First-principles data

QSGW run on S (C2221) finished: theoretical smallest direct gap = 3.403 eV
evGW0@r2SCAN run on InGaB2As4 (P1), under biaxial strain of +1.5% in the (001) plane, other dimensions fixed finished: theoretical smallest direct gap = 0.518 eV
HSE06 run on Ba2AlNbO6 (Fm-3m) finished: theoretical smallest direct gap = 4.560 eV
GLLB-SC run on RbKOsO2F4 (Cm), under 16 GPa finished: theoretical smallest direct gap = 2.640 eV
r²SCAN run on YNbSe4 (I41/a) finished: theoretical smallest direct gap = 0.695 eV
DD-RSH-CAM run on Cs2Au2HfSe4 (C222), on the lattice of Cs2Ag2HfSe4 finished: theoretical smallest direct gap = 2.744 eV
DD-RSH-CAM run on B8P6SbAs (Amm2), uniaxial strain ∥ [001]: -3.6% finished: theoretical smallest direct gap = 1.344 eV
BLYP run on B2AsBi (R3m), uniaxial strain ∥ [11-20]: +2% (remark: doubtful: the gap is so narrow that the bands may be crossed or inverted) finished: theoretical smallest direct gap = 0.058 eV
HSE06 run on Pb3Hg5S7Se (P3m1) finished: theoretical smallest direct gap = 0.642 eV
HSE06+D3 run on C2H12B2N2 (P21/c), under 4 GPa finished: theoretical smallest direct gap = 7.981 eV
B1WC run on Cs2NaP (P63/mmc) finished: theoretical smallest direct gap = 1.361 eV
HSE06 run on Cd4Hg2SeSTe4 (C222), +1% biaxial strain in the (001) plane finished: theoretical smallest direct gap = 0.701 eV, energy relative to the unstrained cell = 0.771 meV/atom, mean in-plane stress, positive in tension = 0.427 GPa
WC run on LiNbCoAl (F-43m) finished: theoretical smallest direct gap = 1.042 eV
PBEsol run on RbAgC2 (P42/mmc), constrained to the CsAgC2 lattice finished: theoretical smallest direct gap = 2.621 eV
HSE06 run on HgPb2SnS4 (C2/m) finished: theoretical smallest direct gap = 0.782 eV
HSE06 run on BaBiSe2F (P4/nmm) finished: theoretical smallest direct gap = 1.059 eV, median energy of the optical transitions = 2.481 eV